First-principles data

r²SCAN+rVV10 predicts that SiO0.181N1.213 glass (remark: a learned potential made the glass) has a specific mass of 3.01 g/cm³.
r²SCAN+rVV10 gives (Al2O3)0.37(BaO)0.342(SiO2)0.219(ZrO2)0.068 glass (remark: a learned potential made the glass) a specific mass of 3.74 g/cm³.
r²SCAN+rVV10 gives amorphous Hf71Y19Si10 oxide (remark: a learned potential made the glass) a gravimetric density of 8.045 g/cm³, a Young's modulus E of 136.529 GPa, a mean cation coordination number of 6.205, a mean bond distance of 2.119 Å and a ΔE_form of -3.684 eV/atom.
a learned potential predicts that Ge20Te80 glass (at.%) has a specific mass of 5.382 g/cm³, a number density of 27.794 atoms/nm³ and a mean coordination number ⟨r⟩ of 2.595.